{"formula": "gas-phase reaction Hf(CH3O)(MeCp)2(CH3) + SiH(NH2)3 → HfH(CH3O)(MeCp)(CH3) + Si(NH2)3(cyclo[C(CH3)CHCHCHCH])", "case": "second reactant: a molecular model of a hydride on nitride; surface modeled: silicon nitride", "xc": "ωB97X-D3(BJ)", "length of the reacting Hf–C bond in the first reactant [Å]": 2.50, "Mayer bond order of the reacting Hf-C bond in the first reactant": 1.63, "Hf partial charge in the first reactant (Hirshfeld scheme) [e]": 0.56, "r(Si-H) for the reacting bond of reactant 2 [Å]": 1.49, "MBO of the reacting Si–H bond in reactant 2": 0.95, "Hirshfeld charge on Si in the second reactant [e]": 0.42}